First-principles data

r2SCAN ΔSCF on r2SCAN+rVV10 geometries run on hydroxylated m-ZrO2(-111) slab with 4.5 bridge-bonded OH per nm² of surface, surface Zr atom (bonded to 6 O, and to C of the adsorbate; 1.2 Å below the adsorbate-free surface's top heavy atom) beside intact adsorbed MgCp2, adsorbate coverage of 0.75 per nm² (remark: its lab check passed, but had no case like this; partly dissociated, with a bond stretched by over 18%; a bond of the surface opens; less sure for a transition metal in a compound) finished: initial-state part of the Zr 3d5/2 shift (relative to the substrate's own line) = 0.26 eV